First-principles data

NaSbO2 (C2/c) by r2SCAN meta-GGA -> computed VBM–CBM gap 1.72 eV
In4 S1 Se1 Te2 (Pm) by HSE06+D3(BJ) (remark: doubtful: it includes the strain energy of another functional's geometry) -> alloy formation enthalpy from the Pm parent compounds In₄Se₃S and In₄Te₃S -0.867 meV atom⁻¹
YNiPt4 (Cmmm) by GGA-PBEsol -> DOS within ~0.4 eV of EF 0.805 states/eV per atom, alloy formation enthalpy from the P6/mmm parent compounds YNi₅ and YPt₅ -58.49 meV atom⁻¹
diamond cubic Si (Fd-3m), (110) surface, 9.6 Å film, hydrogen-capped by WC -> electron affinity 3.74 eV
Y2TaNbO8 (Immm) by DFT-LDA (remark: doubtful: it includes the strain energy of another functional's geometry) -> alloy formation enthalpy from the Cmmm parent compounds YTaO₄ and YNbO₄ -0.041 meV atom⁻¹
O4 Ru1 Ti1 (P4̄2₁m) by DFT-LDA -> DOS within ~0.4 eV of EF 0.526 states/eV per atom
Ir1 Mn3, (0001)-oriented film, approx. thickness 8 Å, Mg instead of the outermost Mn by GGA-PBE -> DOS within ~0.2 eV of EF 1.013 states/eV per atom
Cu2 Th1 (P6/mmm), Co_Cu, 16.7% Co-doped by PBEsol+SOC -> DOS within ~0.4 eV of EF 0.786 states/eV per atom
In1 Tl1 (R3̄m) by GGA-PBE -> lattice parameter a 3.442 Å, unit-cell edge length c 16.88 Å, volumetric mass density 9.180 g/cc, average nearest-neighbor distance ⟨dNN⟩ 3.442 Å, separation of the closest pair of atoms 3.442 Å
CrO3 (Ama2), Cl substituting for O (site 3 of 3), 1 in 24 by r2SCAN+rVV10 -> total spin magnetic moment of the cell 1 Bohr magnetons, largest single-site spin moment (m_max) 0.334 Bohr magnetons
wurtzite ZnO (P6₃mc) by GGA-PBE -> computed maximum bandgap in the neighbourhood of the Fermi energy 1.015 eV, computed E_LUMO − E_HOMO 1.015 eV; vs measured: band gap 3.37 eV (wurtzite)
Ca1 Cd1 O6 Sn2 (R3) by PBEsol+D3 -> me* 0.26 m₀
C1 Ge4 Si1 (Cm) by PBE+D3(BJ) -> DOS within ~0.4 eV of EF 0.254 states/eV per atom
Al1 Ga1 In1 Sb3 (112̄0) (P3m1), 6.6 Å thick by DFT-LDA -> electron affinity 4.73 eV
Al1 As1 Ga3 P3 (010) (Cm), 5.9 Å thick by HSE06@PBE -> computed lowest direct band-gap energy E_dir 1.293 eV
GeBi2Sb2Te7 (P3m1) by DFT-LDA -> elastic stiffness constant C13 29.92 GPa, elastic stiffness constant C33 57.49 GPa, elastic stiffness constant C44 39.53 GPa
O2 Zr1 (P4₂/nmc), neutral Oᵢ, O-rich limit, 48-atom supercell by MACE-MPA-0 (machine-learned potential) -> E_form 0.80 eV
Ge1 O4 Si1 (100) (Cmmm), 9.1 Å thick by DFT-LDA -> computed lowest direct band-gap energy E_dir 2.365 eV
H1 Sn3, 2D sheet, H → Br in the outermost H layer by HSE06 hybrid DFT -> computed VBM–CBM gap 0.00 eV
delta′-Ti2N (I41/amd) by GGA-PBEsol -> lattice parameter a 4.112 Å, unit-cell edge length c 8.780 Å, volumetric mass density 4.909 g/cc, average nearest-neighbor distance ⟨dNN⟩ 2.034 Å, separation of the closest pair of atoms 2.034 Å; vs measured: a = 4.226, c = 8.452 Å (tetragonal ordered, annealed at 800 K); Ti2N (P42/mnm): density 4.91 g/cm³ (X-ray density)
gray As (R3̄m), neutral V_As, 32-atom supercell by WC -> DOS within ~0.4 eV of EF 0.265 states/eV per atom
Hf1 O2 S4 Sr2 Zr1 (C2/m) by DFT-LDA -> formation enthalpy -2.52 eV per atom
BaSrCd4P4 (C2/m), neutral Ba interstitial, 30-atom cell by r2SCAN meta-GGA -> displacement d_max of the most displaced host atom 3.625 Å
Mn3Ti2NbP6 (P-31m) by SevenNet-0 (machine-learned potential) -> highest Γ-point phonon frequency of the simulation cell 306.8 cm-1, alloy formation enthalpy from the P3̄m1 parent compounds MnTiP₂ and MnNbP₂ 3.648 meV atom⁻¹